{"formula": "Mo→Al substitution (Mo in place of Al) at the Σ3 (112)[1-10] symmetric tilt GB in CsCl-structure RhAl", "case": "one solute atom per 0.87 nm²", "xc": "r2SCAN", "remark": "not checked against measurements", "Δ(2γ_int) per solute atom in the Rice-Wang model, solute at its most stable site on either fracture surface (negative = embrittling) [eV]": -0.54, "change in work of separation per unit area (solute at its most stable site on either fracture surface) [J/m²]": -0.10, "FS segregation energy of the solute from a substitutional site in bulk RhAl, minimum-energy site on either fracture surface (negative = bound) [eV]": -1.18}